Computed values

Calculations on a (0001) film of VCo3 (about 14 Å thick) with DFT (PBEsol) (remark: doubtful) yield a density of states within about 0.2 eV of the Fermi energy of 1.004 states/eV per atom, a spin polarization near EF of -22.77 % and a max. atomic spin moment ms of 1.183 Bohr magnetons.

With DFT (PBEsol), we obtain for a zirconium-on-lutetium substitution in SrLuCuSe3 (space group #63) (site fraction 1/6) (remark: doubtful) a total spin magnetic moment of the cell of 0.214 Bohr magnetons and a max. atomic spin moment ms of 0.111 Bohr magnetons.

Calculations on a (1 0 0) slab of ScGaAl (space group #62) (9.9 Å thin film) with r²SCAN+rVV10 yield a workfunction of 2.8 eV.

Calculations on a neutral molybdenum-on-phosphorus antisite defect in CoMoP2 (space group #194) (supercell size: 32 atoms) with r²SCAN+rVV10 yield a density of states within about 0.4 eV of the Fermi energy of 0.362 states/eV per atom.

With hybrid DFT (HSE06), we obtain for a carbon-on-boron substitution (3-fold site) in MgCrFe2B4 (space group #47) (site fraction 1/16) a density of states within about 0.4 eV of the Fermi energy of 0.193 states/eV per atom, a spin polarization near EF of -16.48 %, a total spin magnetic moment of the cell of 27.02 Bohr magnetons and a max. atomic spin moment ms of 2.570 Bohr magnetons.

With DFT (r2SCAN), we obtain for a (11-20) slab of ordered AlP0.4Sb0.6 (space group #160) (4.2 Å thin film) an EA of 3.6 eV.

With hybrid DFT (HSE06), we obtain for a (1 0 0) slab of LaCuNiGe2 (space group #129) (4.2 Å thin film) a density of states within about 0.2 eV of the Fermi energy of 0.322 states/eV per atom.

Calculations on SrAuIn3 (space group #42) with DFT (r2SCAN) yield a V/N of 26 A^3/atom.